Calculated properties

| Formula | Space group | Case | Theory | Remark | Result | measured |
|---|---|---|---|---|---|---|
| Y2AlSi2 | Immm | - | DFT-PBEsol | - | density of states within about 0.2 eV of the Fermi level 0.472 states/eV per atom | - |
| AlTaS4 | Cmmm | -1% [100] uniaxial strain | DFT-PBEsol | - | density of states within about 0.2 eV of the Fermi level 0.159 states/eV per atom; energy relative to the unstrained cell 1.673 meV/atom; uniaxial stress, positive in tension -2.574 GPa | - |
| Ag2NiSn | Pm | - | PW91 | - | density of states within about 0.2 eV of the Fermi level 0.491 states/eV per atom | - |
| Ta2W2CN3 | Imm2 | +2.4% [100] uniaxial strain | DFT-r2SCAN | - | density of states within about 0.2 eV of the Fermi level 0.236 states/eV per atom; energy relative to the unstrained cell 11.22 meV/atom; uniaxial stress, positive in tension 14.08 GPa | - |
| MoAg | Cmmm | (010) plane strained biaxially by +2.4%, remaining dimensions unchanged | DFT-PBE | - | density of states within about 0.2 eV of the Fermi level 0.734 states/eV per atom; mean Fermi velocity 5.320 10⁵ m/s | - |
| MnPtTe2 | Imm2 | - | DFT-PBE | - | density of states within about 0.2 eV of the Fermi level 0.545 states/eV per atom; spin polarisation near the Fermi level -4.35 %; largest spin moment on one atom 3.767 μB | - |
| Pt2InSb | Pmn21 | - | DFT-r2SCAN | - | density of states within about 0.2 eV of the Fermi level 0.265 states/eV per atom | - |
| Ga3AlN3Sb | Pmm2 | - | r2SCAN+D3(BJ) | - | density of states within about 0.2 eV of the Fermi level 0.145 states/eV per atom | - |
| HfZrW2Nb2 | Imm2 | constrained to the HfZrW2Mo2 lattice | DFT-PBE | - | density of states within about 0.2 eV of the Fermi level 0.825 states/eV per atom | - |
| Ag2As2S3TeSe2 | Cm | - | DFT-r2SCAN | - | density of states within about 0.2 eV of the Fermi level 0.297 states/eV per atom | - |
| L12 FeNi3 | Pm-3m | - | DFT-PBE | - | density of states within about 0.2 eV of the Fermi level 0.732 states/eV per atom; spin polarisation near the Fermi level -57.74 %; largest spin moment on one atom 2.825 μB | ordered moment 2.97 μB (Cu3Au type, for Fe, ordered, neutron diffraction) |
| CrTiNbN3 | P3m1 | - | rSCAN | - | density of states within about 0.2 eV of the Fermi level 0.342 states/eV per atom; spin polarisation near the Fermi level -13.43 %; largest spin moment on one atom 2.571 μB | - |
| AuBSe2 | P3m1 | -3% biaxial strain in the (0001) plane | rSCAN | - | density of states within about 0.2 eV of the Fermi level 0.213 states/eV per atom | - |
| Ba3N | P63/mcm | -1% [0001] uniaxial strain | DFT-PBE | - | density of states within about 0.2 eV of the Fermi level 0.767 states/eV per atom; energy relative to the unstrained cell 0.833 meV/atom; uniaxial stress, positive in tension -0.490 GPa | - |
| nickel | Fm-3m | - | DFT-PBE | - | density of states within about 0.2 eV of the Fermi level 1.694 states/eV per atom; mean Fermi velocity 2.795 10⁵ m/s; spin polarisation near the Fermi level -79.87 %; shear modulus (Hill average) 93.23 GPa; Young's modulus (Hill average) 241.3 GPa; elastic constant C11 273.1 GPa | shear modulus 76 GPa (electroformed), Young's modulus 205 GPa (bulk), C11 245 GPa (fcc) |
| LuAu2In | Fm-3m | - | DFT-r2SCAN | - | density of states within about 0.2 eV of the Fermi level 0.394 states/eV per atom; mean Fermi velocity 9.454 10⁵ m/s | - |
| Fe2Co3Ni3 | P4mm | - | DFT-PBEsol | - | density of states within about 0.2 eV of the Fermi level 0.811 states/eV per atom; spin polarisation near the Fermi level -61.96 %; largest spin moment on one atom 2.775 μB | - |
| MnPtCoPd | P4mm | - | LDA (VWN) | not the ground state | density of states within about 0.2 eV of the Fermi level 1.030 states/eV per atom; mean Fermi velocity 2.814 10⁵ m/s; spin polarisation near the Fermi level -54.16 %; largest spin moment on one atom 3.548 μB | - |
| VNbN2 | P3m1 | at 1.5 GPa | WC | - | density of states within about 0.2 eV of the Fermi level 0.549 states/eV per atom; mean Fermi velocity 2.660 10⁵ m/s | - |
| WTi3 | P2/m | - | PBE+SOC | - | density of states within about 0.2 eV of the Fermi level 1.437 states/eV per atom; mean Fermi velocity 2.163 10⁵ m/s | - |
| HfZr | P-6m2 | - | revPBE | - | density of states within about 0.2 eV of the Fermi level 0.897 states/eV per atom; mean Fermi velocity 3.146 10⁵ m/s | - |
| NaCl-type lanthanum phosphide | - | -1.5% (001) biaxial strain | PBEsol+SOC | doubtful | density of states within about 0.2 eV of the Fermi level 0.118 states/eV per atom | - |
| Li2LaSn | Fm-3m | - | WC | - | density of states within about 0.2 eV of the Fermi level 0.367 states/eV per atom; mean Fermi velocity 6.160 10⁵ m/s | - |
| Mg4PbP2As2 | P4/mmm | - | DFT-PBE | - | density of states within about 0.2 eV of the Fermi level 0.638 states/eV per atom | - |
| RuWO5 | I4mm | P = 3 GPa | rSCAN | - | density of states within about 0.2 eV of the Fermi level 0.362 states/eV per atom; spin polarisation near the Fermi level -41.50 %; largest spin moment on one atom 0.932 μB | - |
| NbN | Fm-3m | - | WC | - | density of states within about 0.2 eV of the Fermi level 0.444 states/eV per atom; mean Fermi velocity 8.842 10⁵ m/s | - |
| AgCuPtSn | F-43m | - | DFT-PBE | - | density of states within about 0.2 eV of the Fermi level 0.355 states/eV per atom; mean Fermi velocity 9.336 10⁵ m/s | - |
| NbWS2Se2 | - | isolated sheet, +1% uniaxial strain along the shortest lattice vector, other dimensions fixed | GFN1-xTB (tight binding) | - | density of states within about 0.2 eV of the Fermi level 0.764 states/eV per atom; energy relative to the unstrained cell 0.835 meV/atom; uniaxial stress, positive in tension 0.728 N/m | - |
| TaSi4C5 | P3m1 | - | DFT-PBEsol | - | density of states within about 0.2 eV of the Fermi level 0.269 states/eV per atom | - |
| AgIn2Sn | Cmmm | - | DFT-PBE | - | density of states within about 0.2 eV of the Fermi level 0.466 states/eV per atom | - |
| Ba2PdO3 | Immm | - | WC | - | density of states within about 0.2 eV of the Fermi level 0.158 states/eV per atom | - |
| SnBiGaTe4 | R3m | - | rev-vdW-DF2 | - | density of states within about 0.2 eV of the Fermi level 0.363 states/eV per atom | - |